Simulation summary

compound & system & method & remark & result \\
\hline
gas-phase oxidative addition Rh(C2H4)2(acac) + HCl → RhH(C2H4)2(acac)Cl & acac: acetylacetonate & PBE0-D3(BJ)//ωB97X-D3(BJ) & the same calculation in ωB97M-V missed its lab check on activation energies & ΔH‡(298 K) relative to separated reactants on the singlet surface 53.8 kJ mol⁻¹ \\
gas-phase abstraction Ti(N(CH3)2)3Cp + H → Ti(CH3NCH2)(N(CH3)2)2Cp + H2 & - & PBE0-D3(BJ)//ωB97X-D3(BJ) & the same calculation in ωB97M-V missed its lab check on activation energies & ΔH‡(298 K) relative to separated reactants on the doublet surface -8.1 kJ mol⁻¹ \\
the gas-phase reaction Si(CH3)3(N(CH3)2) + Si(NH2)(OSiH3)3 → Si(CH3)3(NH2) + Si(OSiH3)3(N(CH3)2) & second reactant: a molecular model of an amino group on oxide; surface modeled: silicon oxynitride & PW6B95-D3(BJ)//ωB97X-D3(BJ) & not checked against measurements; part of the path wasn't followed, so the barrier may be higher & ΔH‡(298 K) relative to separated reactants on the singlet surface 72.0 kJ mol⁻¹ \\
gas-phase reaction Ge(OiPr)4 + H2S → Ge(OiPr)3(SH) + iPrOH & - & PBE0-D3(BJ) & not checked against measurements; the barrier from the reactants' complex may be much higher & one-step activation enthalpy at 298 K relative to the separated reactants 55.0 kJ mol⁻¹; activation entropy at 298 K and 1 bar for a single step, relative to separated reactants -161 J/(mol K) \\